Computed values

- C49 titanium disilicide: PET-OMat-S (machine-learned potential) (remark: without LO-TO splitting) top zone-centre optical mode 447 cm-1
- NaLiS (space group F-43m): PBEsol+D3(BJ) (remark: without LO-TO splitting) top zone-centre optical mode 309 cm-1
- ScPtP (space group F-43m): WC (remark: without LO-TO splitting) top zone-centre optical mode 276 cm-1
- B19 RhMo (space group Pmma, no. 51), -1.2% [010] uniaxial strain: PET-OMAD-S (machine-learned potential) (remark: without LO-TO splitting) top zone-centre optical mode 214 cm-1
- InAlPSb (space group R3m): DFT-PBEsol (remark: without LO-TO splitting) top zone-centre optical mode 419 cm-1
- SnPbNa2Cl6 (space group R3, no. 146): PET-MAD-S 1.6 (machine-learned potential) (remark: without LO-TO splitting) top zone-centre optical mode 234 cm-1
- CdNi4Yb (space group F-43m, no. 216), -3% biaxial strain parallel to (111): DFT (r2SCAN) (remark: without LO-TO splitting) top zone-centre optical mode 339 cm-1
- LaCaNS (space group R3m, no. 160): PET-MAD-S 1.6 (machine-learned potential) (remark: without LO-TO splitting) top zone-centre optical mode 386 cm-1
- MnCrNb2 (space group Fm-3m, no. 225), +1% [001] uniaxial strain: DFT-PBEsol (remark: without LO-TO splitting) top zone-centre optical mode 267 cm-1
- AlB3N4 (space group P-43m, no. 215), pressurized to 16 GPa: DFT (r2SCAN) (remark: without LO-TO splitting) top zone-centre optical mode 1091 cm-1
- Pd2WTa (space group P4mm, no. 99): DFT-PBEsol (remark: without LO-TO splitting) top zone-centre optical mode 189 cm-1
- ordered Lu2Se2.5S0.5 (space group Pm, no. 6): DFT (r2SCAN) (remark: without LO-TO splitting) top zone-centre optical mode 288 cm-1